DFT results

Mg5PdSn in P4/mmm was studied in HSE06, where its compression modulus equals 54 GPa.
Within HSE06, Ca2CuO4 in I4/mmm is found to have a compression modulus of 135 GPa.
Within Stillinger-Weber (force field), Cd2HgSTe2 in Imm2 is found to have a compression modulus of 48 GPa.
HfTiNbSn in P4mm was studied in PBEsol, where its compression modulus equals 129 GPa.
Within PET-OMat-S+D3(BJ) (machine-learned potential), Mg5Se3Te3Zn in R3 is found to have a compression modulus of 43 GPa.
LaYBi2 in R-3m was studied in HSE06, where its compression modulus equals 55 GPa.
Within PET-MAD-S 1.6+D3(BJ) (machine-learned potential), Hg2InRbSe4 in I222 is found to have a compression modulus of 21 GPa.
Within MACE-MPA-0 (machine-learned potential), LaPt3Rh2 in Cmmm is found to have a compression modulus of 181 GPa.